Relaxed structures from a DFT study of Cd on Sn's site in SnO2 (P42/mnm)

They can include metastable forms and reference structures, such as a clean host or a free molecule. Learned potentials proposed many of the starting structures, and made any amorphous part.

A periodic cell (CdO80Sn39, charge -1, net moment 1 μB), relaxed in HSE06:
120
Lattice="9.5091 -4.7546 -6.3757 -4.7546 -9.5091 6.3757 -9.5091 4.7546 -6.3757" pbc="T T T"
O 0.975 -0.976 -11.019
O -1.471 -1.462 -9.554
Sn 0.028 -0.029 -9.556
O -3.314 1.463 -9.566
O 1.494 -3.346 -9.535
O -3.833 -5.661 -7.981
O -0.913 -3.825 -7.969
O 3.834 -3.841 -7.956
Sn -2.38 -2.38 -7.972
Sn 2.389 -2.382 -7.96
O -3.841 -0.924 -7.969
O -5.681 0.919 -7.969
O 0.934 -0.933 -7.941
O -3.232 -7.988 -6.377
O -1.429 -6.181 -6.374
O 3.3 -6.211 -6.375
Sn -4.754 -4.764 -6.378
Sn 4.765 -4.759 -6.373
Sn 0.009 -4.745 -6.373
O -3.301 -3.301 -6.376
O 1.462 -3.298 -6.365
O 6.206 -3.295 -6.379
O -6.211 -1.457 -6.377
O -1.461 -1.456 -6.376
Sn -4.758 -0.001 -6.376
Sn 0 0 -6.376
O -8.05 1.452 -6.372
O -3.307 1.456 -6.386
O -0.906 -8.583 -4.771
O 3.827 -8.583 -4.788
Sn -7.134 -7.131 -4.792
Sn -2.369 -7.128 -4.784
Sn 2.376 -7.131 -4.783
Sn 7.127 -7.141 -4.784
O -3.828 -5.662 -4.777
O 0.932 -5.67 -4.776
O 5.66 -5.684 -4.773
O -5.679 -3.831 -4.786
O -0.915 -3.825 -4.778
O 3.829 -3.831 -4.783
Sn -7.131 -2.376 -4.783
Sn -2.38 -2.378 -4.781
Sn 2.375 -2.368 -4.773
O -8.586 -0.926 -4.785
O -3.84 -0.923 -4.783
O 0.916 -0.915 -4.781
O -5.69 0.914 -4.79
Sn -7.135 2.382 -4.762
O -5.694 -8.569 -4.694
O -1.405 -10.998 -3.161
Sn 0.009 -9.517 -3.186
Sn 4.744 -9.507 -3.193
O 1.457 -8.053 -3.186
O 6.201 -8.058 -3.189
O -3.289 -8.042 -3.178
O -6.222 -6.2 -3.191
O -1.448 -6.206 -3.188
O 3.295 -6.21 -3.186
Sn -9.503 -4.755 -3.187
Sn -4.758 -4.755 -3.19
Sn 0.003 -4.753 -3.186
Sn 4.748 -4.754 -3.189
O -8.05 -3.298 -3.19
O -3.307 -3.303 -3.188
O 1.467 -3.309 -3.185
O -10.956 -1.45 -3.186
O -6.212 -1.455 -3.189
O -1.466 -1.466 -3.198
Sn -9.499 -0.002 -3.183
Sn -4.763 0.008 -3.19
O -3.35 1.49 -3.215
O 0.939 -0.94 -1.682
Sn 2.38 -11.89 -1.614
O 0.935 -10.422 -1.586
O -5.671 -8.594 -1.595
O -0.915 -8.586 -1.592
O 3.831 -8.582 -1.591
Sn -7.13 -7.14 -1.603
Sn -2.375 -7.13 -1.595
Sn 2.376 -7.133 -1.593
O -8.584 -5.677 -1.593
O -3.84 -5.683 -1.598
O 0.924 -5.677 -1.59
O -10.414 -3.824 -1.602
O -5.687 -3.838 -1.599
O -0.927 -3.846 -1.599
Sn -11.882 -2.367 -1.592
Sn -7.131 -2.377 -1.593
Sn -2.386 -2.381 -1.592
Sn 2.379 -2.377 -1.584
O -8.582 -0.925 -1.588
O -3.849 -0.926 -1.605
O -1.448 -10.964 0.011
O 3.295 -10.961 -0.004
Sn 0.003 -9.508 0.001
O -3.293 -8.053 0.001
O 1.456 -8.052 0.002
O -10.961 -6.214 0.003
O -6.217 -6.21 -0.011
O -1.454 -6.208 0
Sn -4.764 -4.763 -0.003
Sn -9.52 -4.749 -0.003
Sn -0.001 -4.745 0.002
O -8.055 -3.297 -0.001
O -3.326 -3.327 -0.001
O -1.524 -1.52 0.001
Cd 0 0 0
O 0.926 -10.428 1.594
O -5.689 -8.576 1.566
O -0.914 -8.584 1.594
Sn -7.144 -7.126 1.584
Sn -2.375 -7.129 1.596
O -8.589 -5.668 1.58
O -3.842 -5.683 1.594
O -0.922 -3.847 1.606
O -1.441 -10.971 3.19
Sn -4.783 -9.48 3.181
O -3.283 -8.046 3.178
O -6.249 -6.163 3.159
O -5.73 -8.532 4.643

A periodic cell (CdO80Sn39, charge -2), relaxed in HSE06:
120
Lattice="9.5091 -4.7546 -6.3757 -4.7546 -9.5091 6.3757 -9.5091 4.7546 -6.3757" pbc="T T T"
O 0.974 -0.976 -10.996
O -1.48 -1.47 -9.55
Sn 0 0 -9.571
O 1.499 -3.352 -9.539
O -3.359 1.493 -9.54
O -3.829 -5.655 -7.982
O -0.911 -3.819 -7.973
O 3.828 -3.839 -7.955
Sn -2.385 -2.378 -7.974
Sn 2.381 -2.372 -7.97
O -3.85 -0.922 -7.967
O 0.925 -0.923 -7.951
O -5.699 0.916 -7.963
O -3.201 -7.966 -6.376
O -1.411 -6.162 -6.376
O 3.301 -6.212 -6.376
Sn -4.754 -4.77 -6.376
Sn 4.772 -4.759 -6.376
Sn 0.013 -4.738 -6.376
O -3.303 -3.302 -6.376
O 1.464 -3.296 -6.376
O 6.203 -3.292 -6.376
O -6.213 -1.457 -6.376
O -1.468 -1.456 -6.376
Sn -4.767 0.007 -6.376
Sn 0 0 -6.376
O -8.05 1.449 -6.376
O -3.311 1.456 -6.376
O -0.894 -8.58 -4.765
O 3.822 -8.587 -4.783
Sn -7.117 -7.147 -4.77
Sn -2.366 -7.124 -4.79
Sn 2.377 -7.132 -4.784
Sn 7.121 -7.14 -4.79
O -3.829 -5.655 -4.769
O 0.933 -5.677 -4.783
O 5.649 -5.684 -4.765
O -5.676 -3.825 -4.787
O -0.911 -3.819 -4.779
O 3.828 -3.839 -4.796
Sn -7.132 -2.377 -4.783
Sn -2.385 -2.378 -4.778
Sn 2.381 -2.372 -4.782
O -8.587 -0.93 -4.787
O -3.85 -0.922 -4.785
O 0.925 -0.923 -4.801
O -5.699 0.916 -4.789
Sn -7.146 2.393 -4.77
O -5.728 -8.533 -4.621
O -1.396 -11.002 -3.164
Sn 0.017 -9.523 -3.186
Sn 4.744 -9.51 -3.191
O 1.461 -8.054 -3.185
O 6.196 -8.06 -3.191
O -3.275 -8.039 -3.174
O -6.253 -6.157 -3.163
O -1.441 -6.203 -3.191
O 3.294 -6.21 -3.186
Sn -9.493 -4.768 -3.19
Sn -4.765 -4.755 -3.184
Sn 0.011 -4.754 -3.191
Sn 4.738 -4.741 -3.186
O 1.499 -3.353 -3.213
O -8.048 -3.299 -3.19
O -3.313 -3.306 -3.185
O -6.215 -1.455 -3.19
O -1.48 -1.47 -3.202
O -10.95 -1.449 -3.185
Sn -9.498 0.001 -3.184
Sn -4.771 0.014 -3.19
Sn 0 0 -3.181
O -3.359 1.493 -3.212
O 0.974 -0.977 -1.755
Sn 2.392 -11.902 -1.606
O 0.945 -10.425 -1.587
O -5.679 -8.586 -1.575
O -0.904 -8.587 -1.591
O 3.833 -8.58 -1.589
Sn -7.136 -7.137 -1.594
Sn -2.37 -7.132 -1.598
Sn 2.377 -7.132 -1.593
O -8.582 -5.671 -1.579
O -3.844 -5.69 -1.597
O 0.922 -5.684 -1.589
O -0.926 -3.854 -1.606
O -10.403 -3.825 -1.611
O -5.687 -3.832 -1.593
Sn -11.875 -2.369 -1.586
Sn -7.132 -2.377 -1.592
Sn -2.388 -2.385 -1.586
Sn 2.363 -2.362 -1.606
O -8.576 -0.922 -1.593
O -3.861 -0.929 -1.611
O -1.443 -10.965 0
O 3.295 -10.958 0
Sn 0.013 -9.516 0
O -3.286 -8.053 0
O 1.459 -8.053 0
O -10.958 -6.217 0
O -6.218 -6.213 0
O -1.451 -6.207 0
Sn -9.526 -4.75 0
Sn -4.767 -4.771 0
Sn 0 -4.739 0
O -8.055 -3.298 0
O -3.343 -3.347 0
O -1.553 -1.543 0
Cd 0 0 0
O 0.945 -10.425 1.587
O -5.679 -8.586 1.575
O -0.904 -8.587 1.591
Sn -7.136 -7.137 1.594
Sn -2.37 -7.132 1.598
O -8.582 -5.671 1.579
O -3.844 -5.69 1.597
O -0.926 -3.854 1.606
O -1.396 -11.002 3.164
O -3.274 -8.04 3.174
O -6.253 -6.157 3.163
O -5.728 -8.533 4.62

A periodic cell (CdO80Sn39, charge -1, net moment 1 μB), relaxed in DD-r2SCAN (24.3% exact exchange):
120
Lattice="9.4416 -4.7208 -6.343 -4.7208 -9.4416 6.343 -9.4416 4.7208 -6.343" pbc="T T T"
O 0.975 -0.976 -10.948
O 1.484 -3.331 -9.483
O -1.459 -1.45 -9.5
Sn 0.026 -0.027 -9.508
O -3.294 1.453 -9.514
O -3.805 -5.627 -7.94
O -0.913 -3.802 -7.927
O 3.805 -3.815 -7.913
Sn -2.366 -2.364 -7.928
Sn 2.37 -2.367 -7.918
O -3.813 -0.92 -7.928
O 0.929 -0.928 -7.899
O -5.644 0.914 -7.928
O -3.286 1.446 -6.353
O -3.225 -7.947 -6.344
O 3.279 -6.165 -6.342
O -1.43 -6.149 -6.342
Sn -4.722 -4.732 -6.345
Sn 0.004 -4.717 -6.34
Sn 4.733 -4.725 -6.34
O -3.281 -3.282 -6.343
O 1.448 -3.281 -6.332
O 6.16 -3.273 -6.346
O -6.166 -1.444 -6.344
O -1.45 -1.446 -6.343
Sn -4.725 0.001 -6.344
Sn 0 0 -6.343
O -7.995 1.44 -6.339
O 3.804 -8.515 -4.765
Sn -7.08 -7.084 -4.766
Sn -2.358 -7.082 -4.753
Sn 2.359 -7.081 -4.759
Sn 7.081 -7.085 -4.753
O -3.8 -5.628 -4.753
O 0.921 -5.637 -4.754
O -5.638 -3.802 -4.761
O -0.915 -3.802 -4.755
O 3.8 -3.805 -4.759
Sn -7.08 -2.359 -4.758
Sn -2.365 -2.363 -4.758
O -8.525 -0.923 -4.759
O -3.812 -0.918 -4.759
O 0.912 -0.911 -4.758
O -5.653 0.907 -4.766
O -5.656 -8.506 -4.666
O -0.906 -8.521 -4.746
O 5.626 -5.644 -4.748
Sn 2.357 -2.354 -4.749
Sn -7.083 2.363 -4.735
Sn 0.009 -9.451 -3.169
Sn 4.711 -9.439 -3.177
O -3.27 -7.985 -3.156
O 1.445 -7.998 -3.171
O 6.156 -8.003 -3.172
O -6.177 -6.15 -3.172
O -1.437 -6.16 -3.171
O 3.273 -6.164 -3.17
Sn -9.436 -4.724 -3.171
Sn -4.724 -4.722 -3.173
Sn 0.003 -4.719 -3.17
Sn 4.714 -4.718 -3.171
O -7.994 -3.278 -3.173
O -3.284 -3.282 -3.172
O 1.455 -3.291 -3.171
O -1.451 -1.457 -3.186
O -10.878 -1.439 -3.171
O -6.167 -1.443 -3.172
Sn -9.432 -0.003 -3.165
Sn -4.73 0.009 -3.173
O -3.334 1.482 -3.202
O -1.388 -10.923 -3.141
O 0.935 -0.935 -1.677
Sn 2.362 -11.805 -1.607
O 0.932 -10.348 -1.577
O -5.633 -8.53 -1.585
O -0.909 -8.523 -1.584
O 3.804 -8.519 -1.583
Sn -7.078 -7.088 -1.593
Sn -2.356 -7.079 -1.585
Sn 2.359 -7.082 -1.585
O -8.521 -5.637 -1.584
O -3.806 -5.639 -1.587
O 0.917 -5.64 -1.582
O -10.347 -3.797 -1.594
O -5.642 -3.804 -1.589
O -0.921 -3.813 -1.59
Sn -11.802 -2.356 -1.589
Sn -7.08 -2.361 -1.584
Sn -2.363 -2.359 -1.59
Sn 2.359 -2.358 -1.577
O -8.526 -0.927 -1.578
O -3.815 -0.92 -1.597
O -1.435 -10.887 0.011
O 3.274 -10.882 -0.004
Sn 0.004 -9.442 0.001
O -3.271 -7.996 0.001
O 1.444 -7.997 0.002
O -10.881 -6.169 0.003
O -6.169 -6.161 -0.011
O -1.44 -6.16 0.001
Sn -9.454 -4.716 -0.002
Sn -4.725 -4.724 -0.003
Sn 0.001 -4.71 0.003
O -8 -3.276 -0.001
O -3.291 -3.293 -0.001
O -1.496 -1.494 0.001
Cd 0 0 0
O 0.923 -10.356 1.585
O -5.65 -8.513 1.556
O -0.908 -8.521 1.585
Sn -7.091 -7.075 1.575
Sn -2.356 -7.078 1.586
O -8.526 -5.627 1.571
O -3.808 -5.64 1.584
O -0.916 -3.814 1.598
O -6.205 -6.11 3.14
O -1.427 -10.895 3.171
Sn -4.747 -9.415 3.165
O -3.262 -7.991 3.157
O -5.696 -8.466 4.605

A periodic cell (CdO80Sn39, charge -2), relaxed in DD-r2SCAN (24.3% exact exchange):
120
Lattice="9.4416 -4.7208 -6.343 -4.7208 -9.4416 6.343 -9.4416 4.7208 -6.343" pbc="T T T"
O 0.97 -0.973 -10.936
O 1.487 -3.332 -9.49
O -1.466 -1.457 -9.499
Sn 0 0 -9.521
O -3.338 1.482 -9.49
O -3.799 -5.617 -7.941
O -0.907 -3.791 -7.932
O 3.799 -3.81 -7.914
Sn -2.368 -2.361 -7.932
Sn 2.364 -2.356 -7.929
O -3.82 -0.918 -7.926
O 0.92 -0.919 -7.909
O -5.66 0.91 -7.921
O -3.182 -7.913 -6.343
O 3.279 -6.166 -6.343
O -1.402 -6.119 -6.343
Sn -4.719 -4.737 -6.343
Sn 0.012 -4.705 -6.343
Sn 4.739 -4.727 -6.343
O -3.281 -3.28 -6.343
O 1.452 -3.275 -6.343
O 6.156 -3.269 -6.343
O -6.167 -1.444 -6.343
O -1.456 -1.444 -6.343
Sn -4.732 0.006 -6.343
Sn 0 0 -6.343
O -7.994 1.436 -6.343
O -3.289 1.444 -6.343
O 3.794 -8.523 -4.759
Sn -2.352 -7.075 -4.764
Sn 2.36 -7.081 -4.759
Sn 7.073 -7.087 -4.764
O 0.927 -5.639 -4.759
O -5.637 -3.796 -4.763
O -0.907 -3.791 -4.754
O 3.799 -3.81 -4.772
Sn -7.081 -2.36 -4.758
Sn -2.368 -2.361 -4.753
Sn 2.364 -2.356 -4.757
O -8.525 -0.925 -4.762
O -3.82 -0.918 -4.759
O 0.92 -0.919 -4.776
O -5.66 0.91 -4.764
O -0.89 -8.516 -4.74
Sn -7.069 -7.094 -4.746
O -3.799 -5.617 -4.744
O 5.611 -5.646 -4.74
Sn -7.093 2.373 -4.746
O -5.69 -8.469 -4.594
Sn 0.016 -9.455 -3.17
Sn 4.711 -9.441 -3.175
O -3.254 -7.985 -3.156
O 1.449 -7.999 -3.169
O 6.151 -8.004 -3.175
O -1.43 -6.158 -3.175
O 3.272 -6.164 -3.169
Sn -9.426 -4.734 -3.173
Sn -4.731 -4.721 -3.168
Sn 0.01 -4.721 -3.175
Sn 4.705 -4.708 -3.17
O -7.993 -3.278 -3.174
O -3.29 -3.283 -3.168
O 1.487 -3.332 -3.196
O -1.466 -1.457 -3.186
O -10.872 -1.437 -3.168
O -6.17 -1.443 -3.174
Sn -9.431 0 -3.168
Sn -4.737 0.013 -3.173
Sn 0 0 -3.164
O -3.338 1.482 -3.195
O -1.383 -10.923 -3.147
O -6.207 -6.11 -3.147
O 0.969 -0.973 -1.749
Sn 2.373 -11.815 -1.597
O 0.939 -10.352 -1.578
O -5.641 -8.522 -1.566
O -0.9 -8.523 -1.583
O 3.805 -8.516 -1.58
Sn -7.085 -7.086 -1.586
Sn -2.353 -7.08 -1.589
Sn 2.36 -7.081 -1.584
O -3.814 -5.65 -1.588
O -8.519 -5.631 -1.571
O 0.916 -5.646 -1.58
O -10.331 -3.796 -1.603
O -5.648 -3.802 -1.584
O -0.921 -3.825 -1.599
Sn -11.793 -2.355 -1.578
Sn -7.081 -2.36 -1.583
Sn -2.369 -2.366 -1.578
Sn 2.348 -2.348 -1.597
O -8.515 -0.919 -1.584
O -3.831 -0.925 -1.603
O -1.432 -10.885 0
O 3.273 -10.877 0
Sn 0.012 -9.447 0
O -3.265 -7.997 0
O 1.446 -7.997 0
O -10.877 -6.172 0
O -6.173 -6.166 0
O -1.44 -6.161 0
Sn -9.459 -4.715 0
Sn -4.733 -4.736 0
Sn -0.001 -4.705 0
O -8 -3.276 0
O -3.319 -3.323 0
O -1.539 -1.529 0
Cd 0 0 0
O 0.939 -10.352 1.579
O -5.641 -8.522 1.567
O -0.9 -8.523 1.583
Sn -7.085 -7.086 1.586
Sn -2.353 -7.08 1.59
O -3.814 -5.65 1.589
O -8.519 -5.631 1.571
O -0.921 -3.825 1.599
O -1.383 -10.923 3.148
O -6.207 -6.11 3.147
O -3.254 -7.985 3.157
O -5.69 -8.469 4.594

A periodic cell (CdO80Sn39, charge -1, net moment 1 μB), relaxed in r2SCAN:
120
Lattice="9.5192 -4.7596 -6.4013 -4.7596 -9.5192 6.4013 -9.5192 4.7596 -6.4013" pbc="T T T"
O 0.975 -0.976 -11.065
O 1.495 -3.351 -9.574
O -1.473 -1.462 -9.591
Sn 0.024 -0.025 -9.595
O -3.321 1.465 -9.602
O -3.836 -5.669 -8.014
O -0.915 -3.828 -8.001
O 3.836 -3.844 -7.987
Sn -2.383 -2.382 -8.003
Sn 2.391 -2.384 -7.992
O -3.845 -0.926 -8.001
O 0.935 -0.934 -7.975
O -5.689 0.922 -8.001
O -3.235 -7.997 -6.402
O -1.43 -6.188 -6.4
O 3.305 -6.217 -6.401
Sn -4.759 -4.77 -6.404
Sn 4.771 -4.765 -6.399
Sn 0.009 -4.75 -6.398
O -3.306 -3.306 -6.401
O 1.463 -3.303 -6.391
O 6.212 -3.3 -6.405
O -6.217 -1.457 -6.403
O -1.462 -1.457 -6.402
Sn -4.764 0 -6.402
Sn 0 0 -6.401
O -8.06 1.453 -6.397
O -3.312 1.456 -6.41
O -0.908 -8.591 -4.789
O 3.831 -8.591 -4.807
Sn -7.139 -7.141 -4.81
Sn -2.372 -7.136 -4.802
Sn 2.378 -7.139 -4.802
Sn 7.134 -7.148 -4.802
O -3.83 -5.669 -4.795
O 0.934 -5.677 -4.796
O 5.666 -5.692 -4.791
O -5.685 -3.834 -4.805
O -0.917 -3.829 -4.797
O 3.832 -3.835 -4.802
Sn -7.138 -2.379 -4.802
Sn -2.383 -2.381 -4.8
Sn 2.378 -2.372 -4.793
O -8.595 -0.929 -4.804
O -3.844 -0.925 -4.802
O 0.919 -0.918 -4.802
O -5.698 0.915 -4.809
Sn -7.143 2.384 -4.782
O -5.703 -8.575 -4.709
O -1.404 -11.01 -3.174
Sn 0.009 -9.527 -3.199
Sn 4.749 -9.517 -3.206
O -3.294 -8.052 -3.189
O 1.458 -8.063 -3.199
O 6.207 -8.068 -3.202
O -6.229 -6.203 -3.201
O -1.448 -6.212 -3.201
O 3.299 -6.216 -3.198
Sn -9.512 -4.76 -3.2
Sn -4.763 -4.76 -3.202
Sn 0.003 -4.759 -3.199
Sn 4.752 -4.759 -3.201
O -8.059 -3.303 -3.203
O -3.312 -3.307 -3.2
O 1.469 -3.316 -3.199
O -10.967 -1.451 -3.199
O -6.218 -1.456 -3.202
O -1.466 -1.467 -3.212
Sn -9.509 -0.002 -3.195
Sn -4.769 0.008 -3.202
O -3.356 1.491 -3.227
O 0.943 -0.944 -1.692
Sn 2.383 -11.903 -1.619
O 0.938 -10.434 -1.592
O -5.679 -8.601 -1.599
O -0.916 -8.594 -1.599
O 3.835 -8.59 -1.597
Sn -7.138 -7.147 -1.608
Sn -2.377 -7.138 -1.601
Sn 2.378 -7.14 -1.599
O -8.592 -5.684 -1.599
O -3.843 -5.69 -1.604
O 0.925 -5.685 -1.596
O -10.426 -3.827 -1.61
O -5.694 -3.842 -1.605
O -0.93 -3.85 -1.606
Sn -11.894 -2.371 -1.599
Sn -7.138 -2.38 -1.599
Sn -2.388 -2.383 -1.599
Sn 2.379 -2.378 -1.591
O -8.591 -0.928 -1.594
O -3.852 -0.928 -1.612
O -1.448 -10.975 0.009
O 3.3 -10.972 -0.004
Sn 0.004 -9.519 0.001
O -3.298 -8.062 0.001
O 1.457 -8.062 0.002
O -10.972 -6.219 0.004
O -6.223 -6.216 -0.01
O -1.454 -6.213 0
Sn -9.531 -4.754 -0.002
Sn -4.769 -4.769 -0.003
Sn -0.001 -4.749 0.003
O -8.065 -3.302 0
O -3.33 -3.331 -0.001
O -1.525 -1.522 0.001
Cd 0 0 0
O 0.929 -10.441 1.6
O -5.695 -8.585 1.574
O -0.915 -8.593 1.6
Sn -7.151 -7.135 1.591
Sn -2.377 -7.137 1.602
O -8.596 -5.675 1.586
O -3.845 -5.691 1.6
O -0.924 -3.85 1.613
O -1.439 -10.984 3.201
Sn -4.784 -9.494 3.194
O -3.287 -8.057 3.19
O -6.255 -6.168 3.173
O -5.735 -8.543 4.664
